DFT results

Crystal; Case; Method; Remark; Result
transformation of SiH2F(SiH3) plus H2O2 into H2O plus SiHF(OH)(SiH3) under aqueous conditions; 1 mol dm⁻³ in pure water, undissociated forms, no explicit solvent; LC-ωPBE-D3(BJ)/SMD//B3LYP-D4; checked against only a few measurements; ΔG of reaction (25 °C) -438.8 kJ mol⁻¹
(110) ZnF2 surface; reaction Zn* + 2 F* + Hdmae(g) → Zn vacancy + ZnF(dmae)(g) + HF(g) (dmae = 2-dimethylaminoethoxide) at a top Zn atom (originally bonded to 5 F), cell area 1.65 nm²; rev-vdW-DF2//r²SCAN+rVV10; r2SCAN+rVV10 missed its lab check on which materials etch; overall reaction energy per removed atom 2.83 eV